{"compound": "orthorhombic Ga₆AlPSb₆", "space_group": "Imm2", "method": "B3LYP+SOC", "calculated smallest direct gap [eV]": 0.939}
{"compound": "orthorhombic CdAlNO", "space_group": "Pmc2₁", "method": "LDA", "calculated smallest direct gap [eV]": 1.554}
{"compound": "rhombohedral ScAsSeTe₂", "space_group": "R3̄m", "system": "using the ScSbSeTe₂ cell parameters", "method": "HSE06+D3(BJ)", "calculated smallest direct gap [eV]": 1.055}
{"compound": "Hg2NI", "space_group": "P63/mmc", "method": "DSH+SOC", "calculated smallest direct gap [eV]": 2.027}